Calculations on the mean line of the regular Ga atoms inside the amorphous In3GaZn2O8 in a stack of a-Al2O3-coated a-In3GaZn2O8 with HSE06 ΔSCF (remark: one small model of the interface) yield a difference of the Ga 2p binding energy from that of gaseous GaCl3 (the solid's counted from the valence band maximum of amorphous In3GaZn2O8, and the gas's from the vacuum level) of -10.93 eV.
With PBEsol ΔSCF on HSE06 geometries, we obtain for the mean line of the regular Ga atoms inside the GaAs in a stack of Al2O3-covered, gallium-terminated GaAs(001) (remark: one small model of the interface) a difference of the Ga 2p binding energy from that of gaseous GaCl3 (the solid's counted from the valence band maximum of GaAs, and the gas's from the vacuum level) of -9.11 eV.
Calculations on the mean line of the regular Ga atoms inside the GaP in a stack of commensurately grown GaP on the (001) surface of silicon with r2SCAN ΔSCF on HSE06 geometries (remark: one small model of the interface) yield a difference of the Ga 2p binding energy from that of gaseous GaCl3 (the solid's counted from the valence band maximum of Si, and the gas's from the vacuum level) of -9.02 eV.
Calculations on the mean line of the regular Ga atoms inside the amorphous InGaZnO4 in a stack of a-SiO2-coated a-InGaZnO4 with HSE06 ΔSCF (remark: one small model of the interface) yield a difference of the Ga 2p binding energy from that of gaseous GaCl3 (the solid's counted from the valence band maximum of amorphous InGaZnO4, and the gas's from the vacuum level) of -11.17 eV.